{"formula": "orthorhombic Zr3Co3Tl", "sg": "Cmcm, No. 63", "xc": "DFT (PBEsol)", "ωln [meV]": 14.0, "clean-limit London penetration depth [nm]": 81, "clean-limit coherence length [nm]": 135, "superconducting gap variation over the Fermi surface [%]": 51, "λ⟨ω²⟩ [meV²]": 165}
{"formula": "monoclinic Sb2AsSe2", "sg": "C2/m, No. 12", "xc": "r²SCAN+rVV10", "G [GPa]": 19, "Young modulus [GPa]": 49}